Task: estimate the r2SCAN result for K at the Sc position (site 1 of 2) in ScY₃O₆ (R3̄, #148) (1 out of 4).
Answer: substitution energy 11.65 eV

Q: What does r2SCAN give for Au at the Sn position in chalcopyrite zinc tin arsenide (doped with 10% gold)?
A: The lattice parameter a is 5.843 Å, the cell length c is 11.73 Å, the mean dopant–neighbour distance over the 4 closest atoms is 2.511 Å and the relative change in mean atomic volume is -1.020 %.